Within DFT-HSE06, ordered Mg0.75Hg0.25Te in P-43m (at 8 GPa) is found to have a cell length a of 6.165 Å, a D_calc of 5.554 g/cm3, an average nearest-neighbour interatomic distance of 2.661 Å, a minimum first-shell distance around Mg of 2.652 Å, a maximum first-shell bond length around magnesium of 2.652 Å and a dilatation ΔV/V of -14.17 %.